## amorphous InGaZnO4, O atom (bonded to 2 Ga and 1 Zn; 2.88 Å from the defect) at an O vacancy (charge 0; the missing O was bonded to 2 Ga and 1 Zn; nearest metals Ga at 2.3 Å, Zn at 2.7 Å, Ga at 3.1 Å, Ga at 3.2 Å and Zn at 3.5 Å)
r2SCAN results
remark: not checked against measurements; a learned potential made the glass; includes a lasting rearrangement of the glass; with the core hole its sign may differ
initial-state O 1s binding-energy shift (relative to its element's mean in the defect-free film): 0.14 eV
initial-state O 1s binding-energy shift (relative to the same atom without the defect): 0.07 eV